Crystal, Symmetry, Case, Functional, Remark, Result, lab value
monoclinic Sr6TiSi5O18, C2, -, r²SCAN+rVV10, -, bulk modulus 80 GPa, -
hexagonal LiPb3SiSe4Cl3, P63, selenium-site arsenic (As(Se)), "the study of a defect (r²SCAN, against HSE06's band edges, with one trapped carrier's self-interaction removed)", -, defect formation energy at mid-gap under the most favorable growth conditions 0.69 eV; E_peak of the acceptor emission 1.66 eV, -
(111) monoclinic beryllium vanadium oxide BeV2O4 surface, P21/c, terminated at a different atomic plane, r²SCAN+U, -, E_surf 1.6 J/m², -
brannerite CeTi2O6, -, -, r2SCAN, -, magnetization M 0.0 Bohr magnetons per atom, -
(001) orthorhombic La-Ni-Bi compound La2NiBi surface, Pnma, non-spin-polarized, PBEsol, -, E_surf 0.8 J/m², -
(111) cubic barium protactinium oxide Ba2Pa2O7 surface, Fd-3m, -, r2SCAN, may be polar, E_surf 1.1 J/m², -
(011) triclinic Bi12RhTa2ReO28 surface, P1, -, r2SCAN, -, E_surf 0.5 J/m², -
(301) monoclinic potassium silver mercury antimonide K3AgHgSb2 surface, Pc, -, r2SCAN, -, E_surf 0.3 J/m², -
cubic Au-Al compound AuAl, P213, -, r2SCAN, -, mass density 11.24 g/cm3; cohesive energy 3.82 eV/atom; D(EF) 0.152 per eV per atom, "AuAl (distorted MnP (B31) type, P21/m): density 11 g/cm³ (X-ray density, Guinier X-ray diffraction)"
(001) tetragonal cobalt aluminum silicide Co5Al4Si surface, P4/mmm, -, r2SCAN, -, E_surf 2.6 J/m², -
trigonal CsTl(SO4)2, P-3, non-spin-polarized, r²SCAN+U, -, calculated bandgap 3.1 eV, -
RbIn(CO3)(OH)2, Cmcm, -, "derived from HSE06, and from the study of self-trapping (r²SCAN+rVV10, with the carrier's self-interaction removed), with any spin-orbit correction", -, "calculated conduction band minimum relative to the small hole polaron level, with any spin-orbit correction to Eg 3.26 eV", -
(111) tetragonal CuScTiSe2S2 surface, P4122, -, r2SCAN, -, E_surf 0.6 J/m², -
tetragonal lead gadolinium selenide PbGd4Se3, I4/mmm, -, r²SCAN+rVV10, -, maximum local moment m_max 7.07 μB; saturation magnetization 0.00 T; magnitude of the spin polarisation P at the Fermi energy 0.00 %; energy by which FM order is favored over the best competing order -31 meV per magnetic atom, -
monoclinic palladium arsenide Pd5As, C2/m, -, r2SCAN, -, calculated bandgap 0.0 eV, "Pd5As (complex): band gap 0 eV (a metal, no gap)"
(010) orthorhombic Ho4GaSbS9 surface, Aea2, -, r2SCAN, -, E_surf 0.7 J/m², -
cubic iron cobalt arsenide FeCoAs, F-43m, -, r2SCAN, -, rigidity modulus 63 GPa; Young's modulus of elasticity 169 GPa, -
hexagonal rhenium technetium carbide Re4TcC3, P-6m2, -, r2SCAN, -, E_form -0.1 eV/atom, -
orthorhombic Mg3Sb2As2O6F6, Fmm2, -, r²SCAN+rVV10, -, bulk modulus 78 GPa, -
AlGeSe, R-3m, -, HSE06+D3, -, E_form -0.5 eV/atom, -
tetragonal Zn2H2O, I-4m2, neutral vacancy on the zinc sublattice (V(Zn)), r2SCAN, -, M_tot(with vacancy) − M_tot(pristine) 0.00 μB, -
orthorhombic Lu3GeC, Cmcm, -, r2SCAN, -, mean atomic volume 20 A^3/atom, -
(010) orthorhombic rubidium cerium titanium oxide Rb2Ce2Ti3O10 surface, Cmce, -, r2SCAN, -, ionization potential 0.8 eV, -
hexagonal sodium tantalum nitride NaTa3N4, P63/mmc, -, r2SCAN, -, mean atomic volume 11 A^3/atom, -